Computed values

[r²SCAN+SOC] orthorhombic ordered Ti2IrSi1.5Ge0.5 in No. 71 (remark: doubtful: it includes the strain energy of another functional's geometry): E − E(Amm2 ordering) = -1.002 meV atom⁻¹
[r²SCAN+D3(BJ)] HfZr2PtSe8 in P2/m: a-axis length = 6.139 Å, cell parameter along the b axis = 3.764 Å, c lattice constant = 12.55 Å, density = 6.804 g cm⁻³, ⟨dNN⟩ = 2.616 Å, β angle of the conventional unit cell = 91.00 °
[DFT-HSE06] orthorhombic FeLuGe2 in No. 63, biaxially strained by -4.5% in the (001) plane: E_strain = 20.73 meV atom⁻¹, direction-averaged in-plane stress σip (positive for tension) = -5.500 GPa
[DFT (LDA)] cubic CoAsS in No. 198 (remark: doubtful: it includes the strain energy of another functional's geometry): ΔE relative to Pca21 = 2.54 meV atom⁻¹
[DFT (LDA)] trigonal CdAg2STe in No. 156, in the Na2CdSTe lattice: electronic DOS in a window of about ±0.2 eV centered on the Fermi energy = 0.077 states/eV per atom
[r²SCAN-L] tetragonal Al3Ru4Nb in No. 141: calculated energy gap = 0.00 eV
[DFT-r2SCAN] TaMnIr2 in P4/mmm, spins up-up-down: magnetic moment per atom = 0.28 μB/atom
[DFT-PBEsol] monoclinic Ti6C5S in No. 12, pressurized to 3 GPa: electronic DOS in a window of about ±0.4 eV centered on the Fermi energy = 0.298 states/eV per atom
[DFT-HSE06] Sc5SeTe4 in R-3m: heat of formation = -1.34 eV atom⁻¹
[DFT-PBEsol] orthorhombic TeSeO4 in No. 46, biaxially strained by -4.5% in the (100) plane: conduction-band effective mass = 0.40 m_e
[AM05] IrRh2Pt12 in I4/m, at 10 GPa: reflectance at 589 nm = 78.23 %, index of refraction at 589 nm = 2.087, extinction coefficient k at 589 nm = 5.369, index of refraction at 193 nm = 1.166, extinction coefficient k at 193 nm = 1.363
[DFT (LDA)] tetragonal ordered Mg0.25Cd0.5Zn0.25Te in No. 111: heat of formation = -0.48 eV atom⁻¹